[r2SCAN] In2Hf2O7 (space group Fd-3m), at 6 GPa: mean electron effective mass = 0.24 m_e